{"formula": "TiN(111) with a complete NH monolayer at the would-be N positions", "case": "surface N atom (bonded to H and 3 Ti, and to Zr of the adsorbate; donating an H bond to Cl; 0.1 Å above the adsorbate-free surface's top heavy atom; one of 3 alike) beside intact adsorbed ZrCl4, adsorbed at an areal density of 1.08/nm²", "xc": "r²SCAN+rVV10", "remark": "an idealized termination", "d(N–H) [angstrom]": 1.03, "min. N-Ti bond distance [angstrom]": 2.05, "longest N–Ti bond length [angstrom]": 2.17, "surface–adsorbate N–Zr bond length [angstrom]": 2.31, "hydrogen-bond distance from the donated H to the Cl acceptor [angstrom]": 2.16}
{"formula": "uncovered (111) face of palladium", "case": "N atom (in H3N2; bonded to 2 H and N, and to Pd of the surface) of the adsorbed product of the step N2H4 → NHNH2* + H* (N2H4 dissociates at a bond to H), adsorbed at an areal density of 0.95/nm²", "xc": "r²SCAN+rVV10", "remark": "the product may have lower forms", "d(N–H) [angstrom]": 1.02, "d(N–N) [angstrom]": 1.41, "bond length between adsorbate N and surface Pd [angstrom]": 2.12, "z − z(top heavy atom of the adsorbate-free surface) [angstrom]": 2.1}
{"formula": "amorphous Si3N4 with NH2 and NH surface densities of 4.3 and 4.3 nm⁻², respectively", "case": "N atom (in a molecule with no bond to the surface; bonded to 2 H and C; accepting an H bond from N, donating 2 H bonds to N) of intact adsorbed aniline, adsorbed at an areal density of 0.86/nm²", "xc": "r²SCAN+rVV10", "remark": "one small patch, and a learned potential made the glass; the surface is metastable, as it has a lower form", "d(N–H) [angstrom]": 1.02, "d(N–C) [angstrom]": 1.39, "length of the hydrogen bond accepted from nitrogen, measured between H and the acceptor [angstrom]": 2.17, "r(H···N) of the shortest donated H-bond [angstrom]": 2.06, "z − z(top heavy atom of the adsorbate-free surface) [angstrom]": 0.5}
{"formula": "Si(100)-(2×1) with every dimer capped by one NH2 and one H, the NH2 groups aligned on one side of the row", "case": "surface N atom (bonded to H and Si, and to Si of the adsorbate; donating an H bond to N; 0.1 Å below the adsorbate-free surface's top heavy atom) beside the adsorbed product of the step N-H* + SiH2Cl2 → N-SiH2Cl* + HCl, adsorbed at an areal density of 0.85/nm²", "xc": "r²SCAN+rVV10", "remark": "the product may have lower forms", "d(N–H) [angstrom]": 1.02, "d(N–Si) [angstrom]": 1.75, "surface–adsorbate N–Si bond length [angstrom]": 1.69, "hydrogen-bond distance from the donated H to the N acceptor [angstrom]": 2.33}
{"formula": "uncovered (100) face of copper", "case": "N atom (bonded to 2 H and C, and to Cu of the surface) of intact adsorbed aniline, adsorbed at an areal density of 0.99/nm²", "xc": "r²SCAN+rVV10", "d(N–H) [angstrom]": 1.01, "d(N–C) [angstrom]": 1.41, "bond length between adsorbate N and surface Cu [angstrom]": 2.23, "z − z(top heavy atom of the adsorbate-free surface) [angstrom]": 2.2}